Formula, Symmetry, System, Method, Remark, Result, lab value
LaCrCl2F4, I4/mmm, spins ferromagnetic, PBEsol, -, maximum local spin moment 2.470 μB, -
cubic VGaF3, "Pm-3m, no. 221", -2% biaxial strain in the (001) plane, HSE06, -, maximum local spin moment 2.385 μB; strain energy 6.595 meV/atom; mean biaxial stress (tension positive) -3.888 GPa, -
monoclinic C16H28CuN2O2, "C2/c, no. 15", -0.75% biaxial strain in the (100) plane, r2SCAN+D3(BJ), -, maximum local spin moment 0.613 μB; strain energy -0.047 meV/atom; mean biaxial stress (tension positive) -0.053 GPa, -
monoclinic MgCu2Cl6, "C2/m, no. 12", -, LDA, "doubtful: the run may have ended in a false, metastable or unconverged electronic or spin state", maximum local spin moment 0.000 μB, -
orthorhombic Zn3MnO4, "Pmmm, no. 47", -, optB86b-vdW, -, maximum local spin moment 4.312 μB, -
tetragonal Rb2VF4, "I4/mmm, no. 139", spins parallel, LMBJ, -, maximum local spin moment 2.744 μB, -
CsVCl3, P63/mmc, -, AM05+U+SOC, doubtful, maximum local spin moment 2.693 μB, "ordered moment 1.9 μB (CsNiCl3 type, single crystal, for V, extrapolated to 0 K)"
trigonal Eu2MgH6, "P-3m1, no. 164", -, WC, -, maximum local spin moment 6.779 μB, -